Simulation summary

At the MACE-MPA-0 (machine-learned potential) level, SrSnHf2O6 in R3 shows a heat of formation of -3.07 eV atom⁻¹. According to DFT (r2SCAN), ordered La$_{3}$InSn$_{0.5}$Ge$_{0.5}$ in No. 22 has a D$_{calc}$ of 6.669 g/cm^3, a mean nearest-neighbour distance of 3.166 angstrom, a cell parameter a of 7.468 angstrom, a b-axis length of 9.791 angstrom, a lattice constant c of 17.09 angstrom and a ⟨d$_{NN}$⟩ (Sn site, 8-fold coordination) of 3.276 angstrom. According to rSCAN, PtInSi in P4/nmm has a mean density of states in a window of roughly ±0.2 eV centred on E$_{F}$ of 0.297 states/eV per atom. According to PET-MAD-S 1.6 (machine-learned potential), K$_{9}$NTe$_{3}$ in No. 221 has a compression modulus of 17 GPa. According to DFT (PBEsol), Nb$_{4}$C$_{3}$P in No. 166 has a lowest q = 0 optical phonon frequency ν$_{opt}$ (minus sign if imaginary) of 102.8 cm⁻¹. At the hybrid DFT (HSE06) level, Mn$_{3}$As$_{2}$O$_{8}$ in No. 2 (remark: not the ground state) shows a net spin moment of 1.15 μB per atom. At the PET-MAD-S 1.6+D3(BJ) (machine-learned potential) level, chalcopyrite AgGaS$_{2}$ in No. 122 (+2.4% biaxial strain in the (100) plane) shows an energy relative to the unstrained structure of 4.172 meV/atom and a mean in-plane normal stress in the tension-positive convention of 1.271 GPa. According to DFT (PBEsol), IrPt4 in Immm has a heat of formation of 0.04 eV atom⁻¹. At the PBEsol+SOC level, KUCuSe$_{3}$ in No. 63 shows a calculated electronic band gap of 0.00 eV. According to DFT (r2SCAN), Ti$_{2}$MnRu$_{3}$ in No. 123 has a net spin moment of 0.60 μB per atom. At the DFT (r2SCAN) level, HfCo3 in Pm-3m shows an average volume per atom of 12.6 Å^3/atom. According to hybrid DFT (HSE06), Al6BAs7 in R3m (+0.75% biaxial strain in the (0001) plane) has a calculated electronic band gap of 1.07 eV. According to r2SCAN+D3(BJ)-ATM+SOC, C$_{5}$H$_{3}$ClN$_{2}$O$_{2}$ in No. 1 (at 4 GPa) has a calculated electronic band gap of 2.52 eV. At the DFT (PBEsol) level, CoReSe4 in Cmmm shows a heat of formation of -0.05 eV atom⁻¹. At the DFT (PBEsol) level, Mg4ZrAg5 in P4/mmm shows an average volume per atom of 17.9 Å^3/atom. At the vdW-DF3-opt1 level, ordered MoPtSe$_{2.5}$Te$_{1.5}$ in No. 6 (remark: doubtful: it includes the strain energy of another functional's geometry) shows a heat of formation of -0.23 eV atom⁻¹. At the hybrid DFT (HSE06) level, D019 MoCo$_{3}$ (remark: doubtful) shows a calculated electronic band gap of 0.00 eV. According to PBEsol+DMFT, Au$_{6}$Mn$_{5}$ in No. 71 (remark: not the ground state) has a long-time d-shell moment in the paramagnet (maximum over sites) of 3.902 μB and a maximum instantaneous local moment of a d shell of 3.986 μB. According to MACE-MPA-0 (machine-learned potential), WMn4Al in F-43m has a compression modulus of 223 GPa. At the M06-HF level, MgHg2Be2Te5 in R3m shows a calculated minimum vertical band gap of 6.295 eV. At the hybrid DFT (HSE06) level, MgSiO$_{3}$ in No. 14 (+2% biaxial strain in the (100) plane) (remark: doubtful: the cell isn't fully relaxed) shows an electron effective mass m* of 0.44 mₑ. At the DFT (PBEsol) level, Ta$_{2}$Mo$_{5}$Co in No. 47 shows a heat of formation of -0.05 eV atom⁻¹. According to GW (G0W0 from r2SCAN), LiTaSe$_{3}$ in No. 161 has a calculated electronic band gap of 1.09 eV. According to DFT (PBEsol), SnCd$_{3}$Se$_{4}$ in No. 139 has a heat of formation of -0.47 eV atom⁻¹.